Calculated properties

With r2SCAN, we obtain for Mn2CrSe4 (P1) a chromium 3d density of states at the Fermi energy per eV per chromium atom of 0.18, a manganese 3d density of states at the Fermi energy per eV per manganese atom of 0.099 and a selenium 4p density of states at the Fermi energy per eV per selenium atom of 0.076.
With r2SCAN, we obtain for tetragonal Al1 Cu2 Mn1 Se4 (I-42m) a net magnetization of 0.50 μB/atom.
With r2SCAN, we obtain for tetragonal Au3 Cu1 Y2 (P4mm) an Y 4d PDOS per atom integrated over occupied states of 2.3, an Y 4d-band center vs. EF (occupied states) of -2.85 eV, a Cu 3d PDOS per atom integrated over occupied states of 9.8, a Cu 3d-band center vs. EF (occupied states) of -2.84 eV, an Au 5d PDOS per atom integrated over occupied states of 9.6 and an Au 5d-band center vs. EF (occupied states) of -4.94 eV.
Calculations on Ga5Ge (Cmmm) with r2SCAN yield a bandwidth of hyperbolic dispersion of 0.00 eV and a mean imaginary dielectric constant ε₂ due to interband transitions at wavelengths of 800 to 2500 nm of 75.
With r2SCAN, we obtain for orthorhombic Hf1 La3 P4 (Cmmm) a zz component of the Hf electric-field-gradient tensor in its principal axis system of -6.47 ×10²¹ V/m², an EFG asymmetry parameter η at the Hf site of 0.15, a magnitude of e²qQ/h at the Hf site of 527 MHz and a max. NQR freq. (Hf) of 113 MHz.
With r2SCAN, we obtain for tetragonal Au1 In1 Mg2 (P4/mmm) a modulus of elasticity in shear of 19.7 GPa, a Young's modulus of elasticity of 53.3 GPa, a Poisson's ratio σ of 0.35, a density ρ of 7.43 g/cc, an incompressibility K of 59.3 GPa and a universal elastic anisotropy index of 1.2.
Calculations on rhombohedral Ba1 O8 P2 Pd1 (R-3) with r2SCAN yield an O 2p PDOS per atom integrated over occupied states of 5.0 and a centroid of the occupied O 2p PDOS (E_VBM = 0) of -2.86 eV.
Calculations on KIrPtGe2 (I-4m2) with r2SCAN yield a NN Ir–Ge separation of 2.47 angstrom, a NN Pt–Ge separation of 2.47 angstrom and a NN K–Ge separation of 3.49 angstrom.
With r2SCAN, we obtain for YMnS3 (Pnma) a calculated Eg of 0.00 eV.
With r2SCAN+U+rVV10, we obtain for monoclinic Mn1 O3 Pb1 (P2/c) an O 2p PDOS per atom integrated over occupied states of 4.9 and an O 2p-band center vs. EF (occupied states) of -4.08 eV.
With r2SCAN, we obtain for Li4PdGaO6 (C2) a NN Pd–O separation of 1.97 angstrom, a NN Ga–O separation of 1.98 angstrom and a NN Li–O separation of 2.04 angstrom.
With r2SCAN+rVV10 shifted to the HSE06 gap, we obtain for orthorhombic Ce1 K2 Pd3 S6 (Fmmm) an index of refraction along a at a wavelength of 589 nm of 3.69, a n (E ∥ b, λ = 589 nm) of 3.08 and a refractive index n in the crystallographic c direction at λ = 589 nm of 3.94.
With r2SCAN, we obtain for NiCu2Au2 (C2/m) a nickel 3d density of states at the Fermi energy per eV per nickel atom of 1.01, a copper 3d density of states at the Fermi energy per eV per copper atom of 0.11 and a gold 5d density of states at the Fermi energy per eV per gold atom of 0.11.
With r2SCAN+rVV10, we obtain for tetragonal Ba2 Ca1 I2 O2 (I4/mmm) a hole effective mass in the ab plane of 1.1 m_e and an effective hole mass along the crystallographic c axis of 12 m_e.
Calculations on monoclinic Mn1 N4 Na2 U1 (P2/m) with r2SCAN yield a splitting between the top valence band and the next same-spin band of 0.08 eV.
Calculations on triclinic C11H13N3O9Zn (P-1) with r2SCAN+rVV10 shifted to the HSE06 gap yield an index of refraction at 37° to the a-axis for a wavelength of 589 nm of 1.53, an index of refraction at 54° to the a-axis for a wavelength of 589 nm of 1.79 and a refractive index at 589 nm at 34° to the c axis of 1.85.